At the HSE06 on r2SCAN geometries level, an O atom (bonded to 3 In and 1 Ga; 3.07 Å from the defect) at interstitial H (charge +1; as a hydroxyl; nearest metals In at 2.4 Å, Ga at 2.6 Å, In at 2.7 Å, In at 2.9 Å and Ga at 3.2 Å) in a-InGaO (In:Ga = 3:1) (remark: such values missed their lab check; a learned potential made the glass) shows an oxygen-17 quadrupolar coupling C_Q of 1.17 MHz.

At the r2SCAN level, an O vacancy near the interface of amorphous HfO2 on amorphous In2O3 (5.4 Å into the amorphous HfO2 from interface 1, total charge +1, reaction: H in the O vacancy → the vacancy + H on a nearby anion) (remark: one path at one site in one model; the products have a lower arrangement; not checked against measurements) shows a backward barrier of 0.34 eV and an energy of the final state relative to the initial state of 2.05 eV.

According to ωB97M-V/SMD//B3LYP-D4, the second intermediate in the aqueous cleavage of the Si-O bond of SiF3-OSi(NH2)3 (a cluster model of silicon oxynitride) by water (3 further explicit waters, in pure water, associative path; at this point: adduct) has a Wiberg bond index (WBI) for the Si-O bond to the departing group of 0.66, a central Si atomic charge (IAO) of 2.00 e and a q_IAO(leaving O) of -1.01 e.

According to rev-vdW-DF2, the reaction SiFI* → SiF* + I* on Si-terminated NiSi2(111) (remark: not checked against measurements) has a reaction energy with each species adsorbed separately of -0.13 eV.

According to ωB97M-V//ωB97X-D3(BJ), the gas-phase ion-pair formation e⁻ + SeH(vinyl) → SeH⁻ + C2H3⁺ + e⁻ (remark: not checked against measurements) has a thermodynamic threshold (T = 0 K) of 9.43 eV.

At the r2SCAN on r2SCAN+rVV10 geometries level, a surface Mo atom (bonded to 10 Mo, and to 3 C of the adsorbate; 0.1 Å above the adsorbate-free surface's top heavy atom) beside reacted thiophene (rearranged) on clean (110) surface of molybdenum (0.89 nm⁻² coverage) (remark: other products may be lower) shows an atoms-in-molecules (AIM) charge on Mo in the ground state of 0.31 e and a Bader charge on core-ionised Mo, counting the hole's positive charge of -0.15 e.

At the LAK ΔSCF on r2SCAN geometries level, a Mo atom (bonded to 10 Mo at 2.63 to 3.14 Å and 2 Al at 2.88 to 3.00 Å; in the electrode's outer plane) in a stack of amorphous Al2O3 layer contacted on both sides by Mo(110) (remark: atoms' shifts narrowly missed their lab check; one small model of the interface; the stack has a lower, rebuilt form) shows a Mo 3d5/2 CEBE (zero at EF, scale calibrated to one measured line) of 227.95 eV and a Mo 3d core-level shift relative to the mean binding energy inside the electrode of -0.17 eV.

At the LDA on r2SCAN geometries level, 1/3[-12-10](10-10) slip in hexagonal elemental ruthenium in P6_3/mmc (remark: not checked against measurements) shows an unstable stacking fault energy γ_usf with relaxation only normal to the slip plane of 1304 mJ/m².

According to r2SCAN-D4/SMD//B3LYP-D4, the aqueous cleavage of the Ti-N bond of Ti(NH2)3-NHTi(NH2)3 (a cluster model of a nitrogen-rich nitride of Ti) by F⁻ (3 additional explicit water molecules, 1 M etchant, pathway in which the metal first binds the incoming group) (remark: this method missed its lab check; no saddle was found, so a constrained structure stands in for it; includes the metal's uptake of water; the metal may hold too few waters; forms with a further bridge, which can be much lower, were left out) has a free energy of the second transition state (Ti–N bond breaking) relative to the isolated reactants at 25 °C of -273.7 kJ mol⁻¹.

According to LDA, Pca2₁ Hf0.5Zr0.5O2 with an uncompensated oxygen-vacancy concentration of 1.56% of the O sublattice (stress-free, one Hf16Zr16O63 SQS, monodomain, 1 = long axis, 3 = polarization direction with fluorite as the nonpolar reference) (remark: not checked against measurements) has a second-order elastic constant C44 of 91 GPa, a second-order elastic constant C55 of 98 GPa and a second-order elastic constant C66 of 138 GPa.

According to PBE0-D3(BJ), the gas-phase reaction ReCl → Re + Cl (remark: a ground state's spin is unsure) has a bond dissociation enthalpy at 298 K of 315.4 kJ mol⁻¹ and a molar reaction entropy Δ_rS_m at 298 K and 1 bar of 90 J/(mol K).

According to optB88-vdW//rev-vdW-DF2, bond cleavage in Mo(NH)Br* yielding Mo(NH)* and Br* on the Mo/N-terminated (001) facet of β-phase Mo2N (remark: this method puts whole depositions too far uphill; the program warned about an electronic state) has a reaction energy with each species adsorbed separately of 0.64 eV.

At the PBE0-D3(BJ) level, the gas-phase reaction Sb(OiPr)3 + H2O → Sb(OH)(OiPr)2 + iPrOH shows a magnitude of the imaginary frequency at the transition state of 573 cm^-1, a TS O-H bond distance (cleaving bond) of 1.333 Å, a TS Sb-O bond distance (cleaving bond) of 2.163 Å, an O···H separation in the TS structure for the nascent bond of 1.108 Å and a Sb···O separation in the TS structure for the nascent bond of 2.198 Å.

At the r2SCAN+rVV10 level, the reaction SiMe3(NMe2) → SiMe3* + NMe2* (with further changes of bonds; SiMe3(NMe2) = (dimethylamino)trimethylsilane) on La2O3(0001) (hexagonal, hydroxylated, 10.0 OH/nm²) (lateral cell area: 1.20 nm²) (remark: other bonds change too; the slab has a lower form; the surface has many forms, and lower ones may exist) shows a length of the new Si-O bond in the product of 1.62 Å and a length of the new N-La bond in the product of 2.85 Å.

At the r2SCAN+rVV10 level, polar orthorhombic (Pca21) ZrO2 with Zn on 3.12% of the cation sites and compensating vacancies on 1.56% of the O sites ((001) film, 0% biaxial strain, one Zr31ZnO63 SQS) (remark: not checked against measurements) shows an a-axis length of 5.264 Å, a b lattice parameter of 5.058 Å and a unit-cell dimension along the c axis of 5.095 Å.

At the PBEsol level, wurtzite-type AlN with boron substituted on 25% of the cation sites (zero external stress, random alloy modelled by one Al36B12N48 SQS, no domain walls) (remark: the same calculation in r2SCAN+rVV10 missed its lab check) shows a piezoelectric strain constant d33 of 4.5 pm/V, a piezoelectric strain constant d31 of -2.3 pm/V, a piezoelectric strain constant d15 of -1.8 pm/V and a clamped-film piezoelectric coefficient d33,f along c of 3.07 pm/V.

At the r2SCAN level, Be and Sn co-doped wurtzite AlN (8.33% and 8.33% of cation sites, respectively) (σ = 0, single SQS configuration, Al40Be4Sn4N48) (remark: the same calculation in r2SCAN+rVV10 missed its lab check) shows a kt^2 of 6.8 %.

At the r2SCAN+rVV10 level, substrate-free 1L 1T-PtSe2 containing an intralayer Co interstitial (remark: depends on the cell's size; not checked against measurements) shows a binding energy of the free neutral atom to the sheet (positive if bound) of 3.08 eV.

According to transition-state theory on r2SCAN-D4//PBE0-D3(BJ), the gas-phase reaction Nb(OEt)5 + NH3 → Nb(NH2)(OEt)4 + EtOH (remark: not checked against measurements; the saddle lies below the separated products; the barrier from the reactants' complex may be much higher) has a log10 of the rate per molecule in s⁻¹ at a co-reactant partial pressure of 100 Pa and 200 °C of 0.2, a log10 of the rate per molecule in s⁻¹ at a co-reactant partial pressure of 100 Pa and 300 °C of 0.5 and a log10 of the rate per molecule in s⁻¹ at a co-reactant partial pressure of 100 Pa and 400 °C of 0.7.

At the r2SCAN level, an O atom (neighbours Zn at 1.94 Å (which has 5 O), In at 2.08 Å (6 O), In at 2.13 Å (4 O); 2.72 Å from the defect) at an O vacancy holding one H (charge -1; as H on metal; the missing O was bonded to 2 In and 2 Zn; nearest metals In at 2.1 Å, Zn at 2.2 Å, Zn at 2.3 Å, In at 2.4 Å and In at 2.8 Å) in amorphous In-Ga-Zn oxide (In:Ga:Zn = 4:2:3) (remark: not checked against measurements; a learned potential made the glass; it may ionize in a larger cell; metals trap two of the electrons, and in HSE06 such forms are almost never as stable as charge +1; without the cell's charged background, about 0.2 eV higher per unit of positive charge; with the core hole its sign may differ) shows an O 1s BE shift (initial state only) vs. mean O BE of the defect-free film of -0.78 eV and an O 1s BE shift (initial state only, same atom, defective minus pristine) of -0.45 eV.

At the B2GP-PLYP-D3(BJ)//ωB97X-D3(BJ) level, the gas-phase dissociation B(GeH3)Cl2 → BCl2 + GeH3 (remark: not checked against measurements) shows a bond dissociation energy (BDE) at 0 K of 3.47 eV.

According to r2SCAN on r2SCAN+rVV10 geometries, an isolated HfO2(101) slab of 6 cation layers cleaved from the bulk polar orthorhombic Pmn21 phase (planes indexed in a 3.4 Å × 5.1 Å × 3.8 Å cell, F⁻ adsorbates (positive face) and O-site F (negative face), each at a coverage of 1 per 26 Å² cell) (remark: not checked against measurements; it may have no barrier to the lower form; only metastable) has a vacuum level offset ΔE_vac (positive polar face minus negative polar face) of 0.00 eV.

According to r2SCAN-D4//ωB97X-D3(BJ), gaseous HfCp2(OH)2 (name: bis(cyclopentadienyl)dihydroxohafnium) (remark: not checked against measurements; more diffuse functions might bind the anion more; the ion is at best metastable) has an AEA of -0.37 eV and a vertical detachment energy of the anion of 0.32 eV.

According to a collision-limit estimate on ωB97M(2)//PBE0-D3(BJ), the gas-phase reaction TeCl(OiPr) → TeCl + OiPr (remark: not checked against measurements; spin-orbit coupling is treated only roughly) has a log₁₀ of the upper-bound high-pressure-limit rate coefficient in s⁻¹ at 200 °C of -7.7, a log₁₀ of the upper-bound high-pressure-limit rate coefficient in s⁻¹ at 300 °C of -3.2 and a log₁₀ of the upper-bound high-pressure-limit rate coefficient in s⁻¹ at 400 °C of 0.0.